{"formula": "wurtzite GaN", "case": "Hg_{Ga}, charge 0, spin 1/2, about Cs symmetry, nucleus: Ga with 4 N at 1.93 to 1.94 Å, 1.94 Å from the atom with the most spin, mean of 2 alike", "xc": "r²SCAN on HSE06 geometries", "CQ(⁶⁹Ga) [MHz]": 9.79, "N↑ − N↓ in the atom's Voronoi cell [electrons]": -0.005}